CuMn2O6 (P-31m) by r2SCAN+U => shear modulus 76 GPa, Young's modulus 198 GPa
10H-silicon carbide (P3m1), copper substituting for silicon (Cu_Si) by the study of a defect (r2SCAN, against HSE06's band edges) => defect's formation energy in mid-gap, under the growth that favours it 4.67 eV
rhombohedral As₂Te₂S (R3̄m) by HSE06 hybrid DFT => calculated least direct gap 1.07 eV, calculated band gap with spin-orbit coupling 0.82 eV
tetragonal Cu₂MgInSe₄ (I4̄) by r2SCAN meta-GGA => density 5.07 g/cm³, energy above competing phases 39 meV/atom, cohesive energy 3.42 eV/atom, states at Fermi level 0.61 per eV per atom
wolframite nickel tungstate by r2SCAN+U => energy of the cheapest swap of two unlike atoms 4.48 eV
trigonal BaCa₂I₆ (P3̄1m) by r2SCAN+rVV10 => volume 44.9 Å³ per atom
orthorhombic Ti₃Mn (Immm) by r2SCAN, harmonic => lowest optical phonon at Γ (negative if imaginary) by r2SCAN 89 cm⁻¹, highest phonon at Γ without the LO shift by r2SCAN 281 cm⁻¹, lowest phonon among the waves that double the cell (negative if imaginary) by r2SCAN 53 cm⁻¹, most imaginary phonon (negative, or 0 if there is none) by r2SCAN 0 cm⁻¹, top of the phonon spectrum by r2SCAN 317 cm⁻¹, mean phonon frequency by r2SCAN 209 cm⁻¹
monoclinic Sc₃AsTe (P2₁/m) by r2SCAN+rVV10 (remark: the magnetic order is undecided) => net moment 0.00 μB per atom
GeAsSe (Pnna) by r2SCAN+D4 => density 4.83 g/cm³, energy above competing phases -23 meV/atom [experimental value: density = 5.03 g/cm³ (X-ray density, X-ray diffraction)]
tetragonal Zr₂Pd (I4/mcm), (001) surface by r2SCAN+rVV10 => work function 3.95 eV
tetragonal La₂InH₂ (I4/mmm), neutral lanthanum vacancy defect (Vac_La), La-rich by r2SCAN meta-GGA => defect formation energy 3.09 eV
tetragonal CsRu₂S₂ (I4/mmm) by r2SCAN+rVV10 => shear modulus 47 GPa, Young's modulus 116 GPa